Simulation summary

According to PBEsol on HSE06 geometries, the strontium–tungsten complex (Sr(Hf)–W(Hf)) in baddeleyite-type hafnium dioxide (charge -2, spin 1, about C1 symmetry, nucleus: Hf with 7 O at 2.06 to 2.26 Å, 3.4 Å from the atom with the most spin) has a net spin on the atom (in its Voronoi cell) of 0.009 electrons.

At the DD-PBE0 on HSE06 geometries level, the chlorine–fluorine complex (Cl(C)–F(i)) in 4H-carborundum (4H polytype, charge -1, spin 1/2, on the hexagonal site of C, about C1 symmetry, nucleus: Si with 4 C at 1.85 to 1.88 Å, 2.65 Å from the atom with the most spin) shows a net spin on the atom (in its Voronoi cell) of 0.049 electrons.